| Crystal | Case | Theory | Remark | Result |
|---|---|---|---|---|
| a free-standing (111) film of 2 cation layers cut from polar orthorhombic (Pca21) HfO2 | polar axis c, with 4 H2O taken up on each face and 1 × (H⁺ taken off on the positive face and H⁺ added on the negative face) per 45 Å² cell | r2SCAN+rVV10 | not checked against measurements | mean bond length of OH bound to 2 cations (at the polarization's positive face) 2.17 Å; mean Bader charge of OH bound to 2 cations (at the polarization's positive face) -0.69 e; mean bond length of H2O bound to 1 cation (at the polarization's positive face) 2.28 Å; mean Bader charge of H2O bound to 1 cation (at the polarization's positive face) -0.01 e |
| a free-standing (111) film of 5 cation layers cut from polar orthorhombic (Pca21) ZrO2 | polar axis c, with 6 H2O taken up on each face per 46 Å² cell | r2SCAN+rVV10 | not checked against measurements | mean bond length of OH bound to 2 cations (at the polarization's positive face) 2.18 Å; mean Bader charge of OH bound to 2 cations (at the polarization's positive face) -0.71 e; mean bond length of OH bound to 3 cations (at the polarization's positive face) 2.32 Å; mean Bader charge of OH bound to 3 cations (at the polarization's positive face) -0.71 e; mean Bader charge of H2O bound to no cations (at the polarization's positive face) -0.02 e; mean bond length of H2O bound to 1 cation (at the polarization's positive face) 2.42 Å |
| a free-standing (111) film of 5 cation layers cut from polar orthorhombic (Pca21) Hf0.5Zr0.5O2 | polar axis c, Hf and Zr in alternate planes, with 6 H2O taken up on each face per 45 Å² cell | r2SCAN+rVV10 | not checked against measurements | mean bond length of OH bound to 2 cations (at the polarization's negative face) 2.14 Å; mean Bader charge of OH bound to 2 cations (at the polarization's negative face) -0.69 e; mean Bader charge of H2O bound to no cations (at the polarization's negative face) 0.00 e; mean bond length of H2O bound to 1 cation (at the polarization's negative face) 2.22 Å; mean Bader charge of H2O bound to 1 cation (at the polarization's negative face) 0.01 e |